Calculated properties

rev-vdW-DF2 gives CH3CH2OH* → CH2CH2OH* + H* on Ru(0001) precovered with 1.3 hfac nm⁻² (1.59 nm² cell, hfac: hexafluoroacetylacetonate) (remark: not checked against measurements) a ΔE_r (each adsorbed species calculated separately) of -0.14 eV.
RPBE//rev-vdW-DF2 predicts that the CH3NC(CH2)NCH3* → CH3NC(CH2)NCH2* + H* step on a θ-CuAl2(101) slab with mixed Al/Cu termination (remark: not checked against measurements) has a ΔE_r (each adsorbed species calculated separately) of 0.30 eV.
RPBE//rev-vdW-DF2 gives N2O* dissociation to N2* and O* on the PhEt-covered Mo(110) surface (1.7 PhEt/nm²) (1.75 nm² cell, PhEt: ethylbenzene) (remark: not checked against measurements; it may split as it lands; the search may have missed a lower arrangement of the layer) a ΔE_r (each adsorbed species calculated separately) of -3.10 eV.
r2SCAN+rVV10 predicts that the etch step *Ga + *NH2 + HI(g) → *Ga-I + NH3(g) (HI turning NH2 into NH3) on GaN(0001) with a mixed termination of 75% Ga–NH2 and 25% Ga–NH3 (periodic surface cell, 1.05 nm² in area) (remark: not checked against measurements; the polar slab has an unscreened field) has a lowest reaction energy found among the sites, separated reactants to separated products of -0.98 eV and a reaction energy from the separated reactants to the adsorbed products, before desorption of -0.85 eV.
r2SCAN+rVV10//rev-vdW-DF2 predicts that the reaction SiH3CH3* → SiH2CH3* + H* on Si-terminated NbSi2(10-12) precovered with 13.7 Si per nm² (1.53 nm² cell) (remark: not checked against measurements; the layer has a lower arrangement that the search missed) has a ΔE_r (each adsorbed species calculated separately) of -1.04 eV.
r2SCAN+rVV10//rev-vdW-DF2 predicts that the reaction Rh(CH2CHCH2)3* + O* → Rh(CH2CHCH2)2(CH2CHCH)* + OH* on Rh(111) (remark: this method puts whole depositions too far uphill; the slab's lower magnetic state isn't used) has a ΔE_r (each adsorbed species calculated separately) of -1.71 eV.
r2SCAN+rVV10//rev-vdW-DF2 gives the reaction ScCp3* → Sc(cyclo[CCHCHCHCH])Cp2* + H* on Sc/Si-terminated ScSi(010) (axes c < a < b) (remark: this method puts whole depositions too far uphill; an adsorbate's ring lies on the surface, and has nearly left its metal) a ΔE_r (each adsorbed species calculated separately) of -0.84 eV.
optB88-vdW//rev-vdW-DF2 predicts that SiH4* → SiH3* + H* on the Si-terminated NiSi2(111) surface with 5.2 CH2CHCH2/nm² preadsorbed (slab area 1.15 × 10⁻¹⁴ cm² per cell) (remark: not checked against measurements; the surface itself rearranges; the layer has a lower arrangement that the search missed; the search may have missed a lower arrangement of the layer) has a ΔE_r (each adsorbed species calculated separately) of -0.46 eV.
rev-vdW-DF2 gives CH3CH(CH3)NH2* dissociation to CH3CH(CH3)NH* + H* on the CoSi2(110) surface exposing both Co and Si (remark: not checked against measurements) a ΔE_r (each adsorbed species calculated separately) of -0.41 eV.
optB88-vdW//rev-vdW-DF2 predicts that the reaction Al(CH3)3* → Al(CH3)2* + CH3* on Al-terminated RuAl(100) precovered with 1.9 chd per nm² (1.61 nm² cell, chd: 1,3-cyclohexadiene) (remark: this method puts whole depositions too far uphill; the program warned about an electronic state) has a ΔE_r (each adsorbed species calculated separately) of 0.16 eV.
rev-vdW-DF2 on r2SCAN+rVV10 geometries predicts that the reaction Se-Se + HBr → Se-Br + H-Se of one molecule with one Se-Se bond in glassy GeSe2 (at one typical 2.35 Å bond, attacked Se bonded to 1 Se and 1 Ge, leaving Se bonded to 1 Se and 1 Ge at 91° to the bond) (remark: the same calculation in r2SCAN+rVV10 missed its lab check on reaction energies; a learned potential made the glass; includes a lasting rearrangement of the glass) has a Δ_rE relative to the infinitely separated molecule and glass, negative if exoergic of 0.00 eV.
RPBE//rev-vdW-DF2 predicts that MoCl5* → MoCl4* + Cl* on Mo-precovered, Si-terminated tetragonal MoSi2(112) (19.4 Mo/nm²) (slab area 1.24 × 10⁻¹⁴ cm² per cell) (remark: this method puts whole depositions too far uphill; the surface itself rearranges; the layer rearranges into a lower form than its reference; an adsorbed state may be short-lived; it may split as it lands) has a ΔE_r (each adsorbed species calculated separately) of -1.99 eV.
optB88-vdW//rev-vdW-DF2 gives the reaction C2* → 2 C* on Al/Co-terminated CoAl(110) precovered with 3.3 I per nm² (slab area 0.91 × 10⁻¹⁴ cm² per cell) (remark: not checked against measurements) a ΔE_r (each adsorbed species calculated separately) of -0.06 eV.
rev-vdW-DF2//r2SCAN+rVV10 gives the etch step *OH + *OH → *O + H2O(g) (H2O forming from OH and a neighbouring OH; once the site has reacted with 2 HF) on clean rutile GeO2(110) surface (simulation box with 1.07 nm² in-plane area) (remark: not checked against measurements; sensitive to the slab's thickness; the initial surface may have a lower form) an energy of reaction to form the isolated products of 3.02 eV and an energy of reaction to the adsorbed products, before desorption of 1.23 eV.
RPBE//rev-vdW-DF2 gives the reaction CCC* → C2* + C* on Al/Cu-terminated η2-CuAl(001) (axes b < c < a) (remark: not checked against measurements) a ΔE_r (each adsorbed species calculated separately) of -0.12 eV.
RPBE//rev-vdW-DF2 predicts that the Hf(NH)Br4*-to-Hf(HBr)NBr3* step over the Hf/N-terminated HfN(100) facet (remark: this method puts whole depositions too far uphill) has a ΔE_r (each adsorbed species calculated separately) of 2.22 eV.